diamond cubic Si (Fd-3m), interstitial Zr, charge 0, spin 1, about C3v symmetry, nucleus: Si with 4 Si at 2.31 to 2.35 Å, 4.84 Å from the atom with the most spin, mean of 3 alike by r2SCAN on HSE06 geometries (remark: the ground state is unsure; not fully relaxed) => net spin on the atom (in its Voronoi cell) 0.013 electrons
4H-SiC, fluorine–carbon complex (F_i–C_i), 4H polytype, charge -2, spin 1/2, about Cs symmetry, nucleus: F with 4 Si at 1.91 to 2.05 Å, part of the defect, 2.39 Å from the atom with the most spin by HSE => net spin on the atom (in its Voronoi cell) 0.003 electrons, net p spin on the atom (in its PAW sphere) 0.001 electrons